[DFT (r2SCAN)] anti-CdI2-type Ti₂O: electron-phonon resistivity at 300 K along the direction of highest conductivity = 12.34 μΩ-cm
[hybrid DFT (HSE06)] Sn3SiO8 in Immm: calculated minimum direct band gap = 3.37 eV
[Boltzmann equation in r2SCAN] rhombohedral As1 Cu1 Ge1 Te1 in R3m, No. 160: wave-like tunneling fraction of the lattice thermal conductivity at 300 K from the Boltzmann transport equation with r2SCAN = 0.39 %, average relative linewidth ⟨Γ/ω⟩ at 300 K from the r2SCAN phonon Boltzmann equation = 0.83 %
[hybrid DFT (HSE06)] rhombohedral Al1 Cr3 Mg2 S8 in R-3m, No. 166: HSE06 BTE mean free path Λ_50 at 50% thermal conductivity accumulation at 300 K = 140.6 nm, relative weight of the four-phonon channel in the scattering of phonons that carry heat, from HSE06-based Boltzmann transport at 300 K = 4.1 %
[Slack's formula on r2SCAN's elastic constants] tetragonal I1 P1 Zn2 in I-42d, No. 122: Slack-model lattice thermal conductivity κ_L at 300 K = 2.34 W m-1 K-1
[hybrid DFT (HSE06)] KTP-type TlTiO(AsO₄): ΔE_f = -1.97 eV atom⁻¹
[r2SCAN+DMFT at 600 K with a fixed double counting, paramagnetic, with an assumed rate for phonons] cubic Laves phase LuCo2 in Fd-3m (remark: with mostly assumed scattering): DMFT-calculated specific electrical resistance at 600 K = 80 μΩ-cm, paramagnetic-state thermoelectric power at 600 K from dynamical mean-field theory = -32 μV K⁻¹
[DFT (r2SCAN)] tetragonal Ag1 Ga6 Na1(103) surface in P4/mmm, No. 123: specific surface energy = 0.78 J/m2
[r2SCAN, from the elastic constants] CuMgVO4 in Cmcm: longitudinal elastic wave velocity of the polycrystalline aggregate = 6.78 km/s, polycrystalline transverse sound velocity = 3.50 km/s, Debye temperature θ_D calculated from elastic constants = 523 K
[DFT (r2SCAN)] tetragonal Al1 Sn2 Zr5(411) surface in I4/mcm, No. 140: vacuum work function = 3.79 eV
[DFT (r2SCAN)] hexagonal Ga1 Sn1 Ti4 in P-6m2, No. 187: max. atomic moment = 0.39 μB, magnetization = 0.10 T, magnitude of the spin polarization at the Fermi level = 37 %
[DFT (r2SCAN)] tetragonal Nb4 W5 in I4/mmm, No. 139: atomic volume = 16.7 Å³/atom
[DFT (PBEsol)] monoclinic Mg1 Na2 O4 Si1 in Pc, No. 7, temperature: 300: c-axis lattice thermal conductivity at 300 K (BTE, PBEsol) = 6.09 W m-1 K-1
[DFT (r2SCAN)] Pr2AgSi3 in Imm2 (remark: 4f moments left out): magnetic moment = 0.00 μ_B/atom
[r2SCAN, intrinsic part, bands filled at 300 K] rhombohedral Al1 Ir3 Y2 in R-3m, No. 166: r2SCAN spin Hall conductivity with spin polarization parallel to the spin current = 293 ħ/e S/cm, intrinsic spin Hall conductivity calculated with r²SCAN = 255 ħ/e S/cm
[DD-r2SCANH with spin-orbit coupling] orthorhombic Nb1 O5 Ta1 in Pnma, No. 62: bandgap difference (lowest direct − fundamental, DD-r2SCANH) = 0.00 eV
[Boltzmann equation in r2SCAN+U] rhombohedral Mg8 Mn3 O11 in R-3m, No. 166: mean phonon Γ/ω at 300 K (r2SCAN+U BTE) = 1.53 %
[DFT (r2SCAN)] tetragonal Ag4 Sc3 in I4/mmm, No. 139: magnetic moment = 0.00 μ_B/atom
[DFT (r2SCAN)] monoclinic In1 S3 Sc6 in P2₁/m, No. 11: atomic volume = 20.7 Å³/atom
[hybrid DFT (HSE06)] CuZn2AlS4 in I-4: calculated minimum direct band gap = 2.98 eV, ρ = 3.76 g/cc, E_hull (compound itself excluded from the hull) = 4 meV atom⁻¹
[DFT (r2SCAN)] C-type Sc₂O₃(111) surface: valence band maximum below the vacuum level = 6.37 eV
[DFT (r2SCAN)] tetragonal Ba1 Gd1 Mo2 N5 in P4/mmm, No. 123 (remark: the magnetic order is undecided): max. atomic moment = 6.90 μB, magnetization = 0.62 T, magnitude of the spin polarization at the Fermi level = 12 %, magnetic energy difference ΔE = E_other − E_FM (lowest-energy other order) = 2 meV per magnetic atom
[DFT (r2SCAN)] rhombohedral Hf1 In3 O6 in R-3, No. 148: magnetic moment = 0.00 μ_B/atom
[DFT (r2SCAN)] monoclinic Al2 Cu2 Se3 Te1 in C2, No. 5: ΔE_f = -0.66 eV atom⁻¹